DFT results

Sb4In2SeS7Cl2 (P1) by DFT-PBEsol → energy relative to the composition-weighted average of Sb2InSe4Cl and Sb2InS4Cl in their C2/m forms 4.331 meV atom⁻¹